{"formula": "amorphous mixed oxide of indium, gallium and zinc in the atomic proportions 1:3:6", "case": "12 O atoms (those within 4 Å of the defect) at an O vacancy (charge +2; the missing O was bonded to 1 Ga and 3 Zn; nearest metals Zn at 1.9 Å, Zn at 2.4 Å, Ga at 2.8 Å, Zn at 3.0 Å and Zn at 3.1 Å)", "xc": "r2SCAN", "remark": "not checked against measurements; a learned potential made the glass; without the cell's charged background, about 0.2 eV higher per unit of positive charge", "site-averaged initial-state O 1s CLBE shift relative to the same sites without the defect [eV]": 0.15}
{"formula": "amorphous In-Zn oxide (In:Zn = 2:1)", "case": "11 O atoms (those within 4 Å of the defect) at an O vacancy (charge +2; the missing O was bonded to 3 In; nearest metals In at 2.1 Å, In at 2.6 Å, In at 3.4 Å, In at 3.5 Å and In at 3.5 Å)", "xc": "r2SCAN", "remark": "not checked against measurements; a learned potential made the glass; without the cell's charged background, about 0.2 eV higher per unit of positive charge", "site-averaged initial-state O 1s CLBE shift relative to the same sites without the defect [eV]": 0.15}
{"formula": "amorphous InGaZnO4 (cooled at 3 K/ps)", "case": "13 non-hydroxyl O atoms (those within 4 Å of the defect) at interstitial H (charge -1; as a hydroxyl; nearest metals Ga at 2.4 Å, Ga at 2.4 Å, Zn at 2.5 Å, In at 3.1 Å and In at 3.2 Å)", "xc": "r2SCAN", "remark": "not checked against measurements; a learned potential made the glass; metals trap two of the electrons, and in HSE06 such forms are almost never as stable as charge +1; includes a lasting rearrangement of the glass; without the cell's charged background, about 0.2 eV higher per unit of positive charge", "site-averaged initial-state O 1s CLBE shift relative to the same sites without the defect [eV]": -0.06}
{"formula": "amorphous mixed oxide of indium, gallium and zinc in the atomic proportions 2:2:1", "case": "98 O atoms, no defects, quench #3", "xc": "r2SCAN", "remark": "not checked against measurements; a learned potential made the glass", "average initial-state O 1s binding energy shift of the 5 atoms bonded to 3 In and 1 Zn, relative to the average over all O atoms [eV]": 0.06, "average initial-state O 1s binding energy shift of the 14 atoms bonded to 1 In and 2 Ga, relative to the average over all O atoms [eV]": 0.05, "average initial-state O 1s binding energy shift of the 9 atoms coordinated by 1 In, 2 Ga and 1 Zn relative to the overall O average [eV]": 0.24, "average initial-state O 1s binding energy shift of the 12 atoms coordinated by 1 In, 1 Ga and 1 Zn relative to the overall O average [eV]": -0.13}
{"formula": "amorphous mixed oxide of indium, gallium and zinc in the atomic proportions 3:1:1", "case": "16 O atoms (those within 4 Å of the defect) at an O vacancy holding one H (charge -1; as H on metal; the missing O was bonded to 3 In and 1 Ga; nearest metals Ga at 1.4 Å, In at 2.0 Å, In at 2.5 Å, In at 3.6 Å and Ga at 3.9 Å)", "xc": "r2SCAN", "remark": "not checked against measurements; a learned potential made the glass; metals trap two of the electrons, and in HSE06 such forms are almost never as stable as charge +1; without the cell's charged background, about 0.2 eV higher per unit of positive charge", "site-averaged initial-state O 1s CLBE shift relative to the same sites without the defect [eV]": -0.01}
{"formula": "amorphous mixed oxide of indium, gallium and zinc in the atomic proportions 3:2:1", "case": "102 O atoms, no defects, quench #2", "xc": "r2SCAN", "remark": "not checked against measurements; a learned potential made the glass", "average initial-state O 1s binding energy shift of the 4 atoms bonded to 2 Ga and 1 Zn, relative to the average over all O atoms [eV]": -0.17, "average initial-state O 1s binding energy shift of the 17 atoms bonded to 2 In and 1 Ga, relative to the average over all O atoms [eV]": -0.14, "average initial-state O 1s binding energy shift of the 3 atoms bonded to 2 In and 2 Ga, relative to the average over all O atoms [eV]": 0.03, "average initial-state O 1s binding energy shift of the 14 atoms coordinated by 2 In, 1 Ga and 1 Zn relative to the overall O average [eV]": 0.11, "average initial-state O 1s binding energy shift of the 5 atoms bonded to 2 In and 1 Zn, relative to the average over all O atoms [eV]": -0.12, "initial-state ΔBE(O 1s), avg. of the 4 atoms bonded to 3 In vs. avg. of all O [eV]": -0.27}
{"formula": "amorphous gallium zinc oxide with an atomic Ga:Zn ratio of 5:1", "case": "10 non-hydroxyl O atoms (those within 4 Å of the defect) at interstitial H (charge -1; as a hydroxyl; nearest metals Ga at 2.3 Å, Zn at 2.4 Å, Ga at 2.5 Å, Ga at 2.6 Å and Ga at 2.7 Å)", "xc": "r2SCAN", "remark": "not checked against measurements; a learned potential made the glass; metals trap two of the electrons, and in HSE06 such forms are almost never as stable as charge +1; includes a lasting rearrangement of the glass; without the cell's charged background, about 0.2 eV higher per unit of positive charge", "site-averaged initial-state O 1s CLBE shift relative to the same sites without the defect [eV]": -0.06}
{"formula": "amorphous mixed oxide of indium, gallium and zinc in the atomic proportions 4:1:1", "case": "12 O atoms (those within 4 Å of the defect) at an O vacancy (charge +2; the missing O was bonded to 4 In; nearest metals In at 2.2 Å, In at 2.2 Å, In at 2.7 Å, In at 3.4 Å and In at 3.7 Å)", "xc": "r2SCAN", "remark": "not checked against measurements; a learned potential made the glass; includes a lasting rearrangement of the glass; without the cell's charged background, about 0.2 eV higher per unit of positive charge", "site-averaged initial-state O 1s CLBE shift relative to the same sites without the defect [eV]": -0.03}
{"formula": "amorphous In-Zn oxide (In:Zn = 1:5)", "case": "19 non-hydroxyl O atoms (those within 4 Å of the defect) at an O vacancy holding two H (charge +2; as one H on metal and a hydroxyl; the missing O was bonded to 1 In and 3 Zn; nearest metals Zn at 1.9 Å, Zn at 2.2 Å, In at 2.3 Å, Zn at 2.8 Å and Zn at 3.1 Å)", "xc": "r2SCAN", "remark": "not checked against measurements; a learned potential made the glass; without the cell's charged background, about 0.2 eV higher per unit of positive charge", "site-averaged initial-state O 1s CLBE shift relative to the same sites without the defect [eV]": 0.12}
{"formula": "amorphous InGaZn₄O₇ capped with amorphous HfO₂", "case": "model's 2 O atoms bonded to two Hf and one In in the amorphous HfO2 in a stack", "xc": "PBEsol on HSE06 geometries", "remark": "atoms' shifts narrowly missed their lab check; one small model of the interface; includes this model's interface dipole", "mean initial-state O 1s binding energy shift relative to the average in the amorphous InGaZn₄O₇ interior [eV]": -0.95, "lower end of the range of initial-state O 1s binding energy shifts from the average line inside the amorphous InGaZn₄O₇ [eV]": -0.99, "max. initial-state O 1s BE shift (vs. mean BE inside the a-InGaZn₄O₇) [eV]": -0.90}
{"formula": "amorphous gallium zinc oxide with an atomic Ga:Zn ratio of 1:5", "case": "10 O atoms (those within 4 Å of the defect) at an O vacancy (charge 0; the missing O was bonded to 1 Ga and 3 Zn; nearest metals Zn at 1.3 Å, Zn at 1.6 Å, Zn at 1.8 Å, Ga at 2.3 Å and Zn at 3.3 Å)", "xc": "r2SCAN", "remark": "not checked against measurements; a learned potential made the glass", "site-averaged initial-state O 1s CLBE shift relative to the same sites without the defect [eV]": 0.00}
{"formula": "amorphous mixed oxide of indium, gallium and zinc in the atomic proportions 4:2:3", "case": "13 O atoms (those within 4 Å of the defect) at an O vacancy holding one H (charge +1; as H on metal; the missing O was bonded to 1 In, 1 Ga and 2 Zn; nearest metals Zn at 1.9 Å, Zn at 2.0 Å, Ga at 2.9 Å, Ga at 3.0 Å and In at 3.7 Å)", "xc": "r2SCAN", "remark": "not checked against measurements; a learned potential made the glass; includes a lasting rearrangement of the glass; without the cell's charged background, about 0.2 eV higher per unit of positive charge", "site-averaged initial-state O 1s CLBE shift relative to the same sites without the defect [eV]": 0.00}